Simulation summary

MgB2C2 (Cmce), interstitial H / DFT-r2SCAN / single-atom hydrogen binding energy in the host -1.44 eV / ΔV on adding one H atom 0.8 Å^3 / change in total magnetic moment of the cell on adding one H atom 0.81 Bohr magnetons
tetragonal Ir2KO12Sr3Ta2 (P42/n) / DFT-PBEsol / mean atomic volume 12.4 A^3/atom